Computed values

Within DFT-r2SCAN, lutetium niobate (LuNbO4) in #141 (at p = 6 GPa) is found to have an a of 7.043 Å, a unit cell dimension c of 6.532 Å, a mass per unit volume of 6.803 g/cm3, an average nearest-neighbor distance ⟨dNN⟩ of 1.890 Å and a mean Nb-site bond distance (CN = 4) of 1.830 Å. Within rVV10, LaSc2F3At6 in #8 is found to have a volume of 29.4 Å³ per atom. When unstrained BaMoO4 (scheelite, I41/a) is measured, the optical gap is 4.47 eV (powder, ball-milled 30 min at 850 rpm, crystallite size 27 nm, UV-Vis absorption). Within vdW-DF3-opt1, scheelite-type BaMoO4 in I41/a (+1.5% biaxial strain in the (001) plane, other dimensions held) is found to have a calculated band gap of 3.99 eV. Within DFT-PBEsol, FeNiSi8 in #65 is found to have a mass per unit volume of 4.013 g/cm3, an average nearest-neighbor distance ⟨dNN⟩ of 2.293 Å, an a of 5.289 Å, a lattice constant b of 10.15 Å, a unit cell dimension c of 5.226 Å and a mean Ni-site bond distance (CN = 8) of 2.310 Å. YAgSe2 in #156 was studied in DFT (LDA), where its relative permittivity εr (electronic contribution, averaged over directions) equals 8.459, its directionally averaged long-wavelength refractive index equals 2.908 and its birefringence (ne − no) equals -0.043. CsLi2BiBr6 in #148 (+1% equibiaxial strain in (10-10)) was studied in DFT-PBEsol, where its calculated Eg^dir equals 3.388 eV. Within AM05, LaIr2Zn2B in #123 is found to have a volume of 16.1 Å³ per atom. Within PET-OMAD-S (machine-learned potential), Pt2SSe in P-4m2 is found to have a volume of 19.8 Å³ per atom. Mg2CdTeSe2 in #9 was studied in revTPSS (remark: doubtful: it includes the strain energy of another functional's geometry), where its energy of mixing ΔE_mix (reference states: Mg2CdTe3 and Mg2CdSe3, both in space group Cc) equals 13.81 meV per atom. SnPtO4 in Fdd2 was studied in MVS, where its conduction-band effective mass equals 0.52 m_e. HgAlSI in P3m1 was studied in PET-MAD-S 1.6+D3(BJ) (machine-learned potential) (remark: without LO-TO splitting), where its top zone-centre optical mode equals 450 cm-1. CaMg2Hg2 in I4/mmm was studied in DFT (LDA), where its lowest zone-center optical phonon frequency (negative if imaginary) equals 65.33 cm-1. Within DFT-HSE06, MnSn in #191 is found to have a density of states N(E) averaged over approximately EF ± 0.2 eV of 0.349 states/eV per atom, a degree of spin polarisation around EF of -3.36 % and a maximum spin magnetic moment on a single atom of 4.255 μ_B. Within DFT-r2SCAN, stannite Cu2HgSnS4 (-2% uniaxial deformation along [110]) is found to have a lowest zone-center optical phonon frequency (negative if imaginary) of 43.35 cm-1. Within DFT-HSE06, BaMgOPo in P63mc (+3% biaxial strain in the (0001) plane) is found to have a calculated band gap of 2.61 eV. Within HSE12, Ir4NiPd3Si4 in #121 is found to have a volume of 13.6 Å³ per atom. Within OFR2, Pb2HfGeN4 in #8 is found to have a calculated band gap of 1.86 eV. CuZnAlSe3 in #8 was studied in DFT-PBEsol, where its Debye temperature from elastic wave velocities equals 286.5 K. Within DFT-HSE06, CsErS2 in #166 is found to have a calculated band gap of 2.99 eV. Within GW (G0W0 from HSE06), B2AsSb in P-4m2 (+4.5% shear strain between [100] and [001]) is found to have a calculated band gap of 1.32 eV. Zr4ZnSn in #97 was studied in mBEEF, where its calculated band gap equals 0.00 eV. Within DFT (LDA), Nb3IrNi2 in P4/mmm is found to have a density of states N(E) averaged over approximately EF ± 0.2 eV of 0.892 states/eV per atom. ordered Sc0.75Ga0.25N in #65 (-1% equibiaxial strain in (010)) was studied in DFT-r2SCAN, where its elastic strain energy equals 2.900 meV per atom and its ⟨σ∥⟩ (tension positive) equals -4.214 GPa. Within DFT-r2SCAN, TiOsAl2 in F-43m is found to have a formation enthalpy of -0.61 eV atom⁻¹. Within DFT-HSE06, In6AsPS4 in #12 is found to have a density of states N(E) averaged over approximately EF ± 0.4 eV of 0.158 states/eV per atom. TiVN in P3m1 was studied in MACE-MPA-0 (machine-learned potential), where its C44 equals 51.26 GPa, its Poisson's ratio (Voigt–Reuss–Hill average) equals 0.322, its vL (polycrystal) equals 7.042 km/s, its S-wave velocity of the polycrystalline material equals 3.606 km/s and its Debye temperature from elastic wave velocities equals 533.9 K. AgAlSe2O8 in #12 was studied in DFT-HSE06, where its a equals 8.235 Å, its lattice constant b equals 5.300 Å, its unit cell dimension c equals 7.606 Å, its mass per unit volume equals 4.211 g/cm3, its average nearest-neighbor distance ⟨dNN⟩ equals 1.709 Å and its lattice angle β of the conventional cell equals 88.33 degrees. Sr2PdAl3 in #187 was studied in PET-OMat-S (machine-learned potential), where its G_VRH equals 20.26 GPa, its isotropic Young's modulus in the Voigt–Reuss–Hill (VRH) scheme equals 52.12 GPa, its C11 equals 87.61 GPa, its C12 equals 41.33 GPa, its C13 equals 30.05 GPa and its C33 equals 36.16 GPa. In experiments on Al2Se3 (Cc), the density is 3.91 g/cm³ (monoclinic). Within DFT-HSE06, aluminum selenide (Al2Se3) in #9 is found to have an a of 11.86 Å, a lattice constant b of 6.792 Å, a unit cell dimension c of 7.383 Å, a mass per unit volume of 3.794 g/cm3, an average nearest-neighbor distance ⟨dNN⟩ of 2.360 Å and a lattice angle β of the conventional cell of 121.1 degrees. ordered In0.25Ga0.75N in #215 was studied in RPA@r2SCAN, where its formation enthalpy equals -0.43 eV atom⁻¹. Y4RuCo in #97 was studied in DFT-HSE06, where its calculated band gap equals 0.00 eV. Within PBEsol+U, SrGeNb2O8 in #12 (remark: doubtful) is found to have a conduction-band effective mass of 1.84 m_e.